Computed values

crystal & functional & remark & energy difference ΔE with respect to the C2/c phase [meV/atom] \\
\hline
stishovite (silicon(IV) oxide) & PBEsol+D3 & doubtful: it includes the strain energy of another functional's geometry & -21.27 \\